* Zr3Nb2TiN6 (P3m1): BLYP average DOS within approximately ±0.4 eV of the Fermi level 0.343 states/eV per atom
* GaFeN8 (P-1): DFT (r2SCAN) average DOS within approximately ±0.4 eV of the Fermi level 0.209 states/eV per atom, largest normal-mode wavenumber at the simulation cell's Brillouin-zone center 1209 cm-1
* V₄Se₅S₃ (Cm, monoclinic): HSE06+D3(BJ) (remark: doubtful: the cell isn't fully relaxed) average DOS within approximately ±0.4 eV of the Fermi level 0.157 states/eV per atom, spin polarization near the Fermi level 49.90 %, maximum atom-resolved spin moment 1.297 μB
* Zr₄W (P-1, triclinic): DFT (PBEsol) average DOS within approximately ±0.4 eV of the Fermi level 1.264 states/eV per atom
* Sr₂Ir₂Zn₃Cd (Pm, monoclinic): DFT (r2SCAN) average DOS within approximately ±0.4 eV of the Fermi level 0.458 states/eV per atom, largest normal-mode wavenumber at the simulation cell's Brillouin-zone center 233.8 cm-1, energy of mixing ΔE_mix (reference states: SrIrZn₂ and SrIrCd₂, both in space group R3m) 32.20 meV atom⁻¹
* Pt₄S₂Se₅Te (P3m1, trigonal), ε_biax = +0.5% in the (0001) plane: sX-LDA average DOS within approximately ±0.4 eV of the Fermi level 0.236 states/eV per atom
* Sr10MgCd (I4/mmm): PBEsol+U+SOC average DOS within approximately ±0.4 eV of the Fermi level 1.236 states/eV per atom
* La₅Cu (P4/mmm, tetragonal): hybrid DFT (HSE06) average DOS within approximately ±0.4 eV of the Fermi level 1.205 states/eV per atom, largest normal-mode wavenumber at the simulation cell's Brillouin-zone center 105.3 cm-1
* MgZr₂N (C2/m, monoclinic): hybrid DFT (HSE06) (remark: doubtful) average DOS within approximately ±0.4 eV of the Fermi level 0.434 states/eV per atom
* ZrNb2WS8 (P3m1): HSE06+D3(BJ) (remark: doubtful: the cells may be in different spin or electronic states, so their differences needn't come from the stated change) average DOS within approximately ±0.4 eV of the Fermi level 0.328 states/eV per atom
* BaCaMo₄O₈ (Amm2, orthorhombic), uniaxial [001] strain of +3.6%, laterally clamped: hybrid DFT (HSE06) average DOS within approximately ±0.4 eV of the Fermi level 0.190 states/eV per atom, strain energy 16.86 meV atom⁻¹, σ (uniaxial, tension positive) 12.57 GPa
* La₂PdZn₂ (C2/m, monoclinic): AM05 average DOS within approximately ±0.4 eV of the Fermi level 0.684 states/eV per atom
* CaPd₂As₃P (Imm2, orthorhombic): DFT (PBEsol) average DOS within approximately ±0.4 eV of the Fermi level 0.305 states/eV per atom, largest normal-mode wavenumber at the simulation cell's Brillouin-zone center 409.5 cm-1
* Ti₃NbCu₂Al₆ (R3m, rhombohedral): DFT (r2SCAN) average DOS within approximately ±0.4 eV of the Fermi level 0.712 states/eV per atom, largest normal-mode wavenumber at the simulation cell's Brillouin-zone center 544.6 cm-1, energy of mixing ΔE_mix (reference states: Nb₂CuAl₃ and Ti₂CuAl₃, both in space group R-3m) 17.69 meV atom⁻¹
* TiTaCN (P31m, trigonal), at the lattice parameters of VTaCN: LAK average DOS within approximately ±0.4 eV of the Fermi level 0.362 states/eV per atom
* TaNb₂Mo₃ (P4/mmm, tetragonal): vdW-DF2 average DOS within approximately ±0.4 eV of the Fermi level 0.727 states/eV per atom